Within r2SCAN ΔSCF on r2SCAN+rVV10 geometries, a surface Ir atom (bonded to 9 Ir, and to O of the adsorbate; 0.1 Å above the adsorbate-free surface's top heavy atom) beside intact adsorbed EtOH on bare Ir(111) (coverage 0.98 per nm²) is found to have a BE(Ir 4f7/2) relative to the Fermi edge with single-line experimental calibration of 60.64 eV, an Ir 4f7/2 BE shift from the substrate signal of -0.17 eV, an Ir 4f7/2 core-level shift excluding final-state screening, relative to the same line of the substrate of -0.19 eV and a screening component of the substrate-referenced iridium 4f7/2 binding-energy shift of 0.02 eV.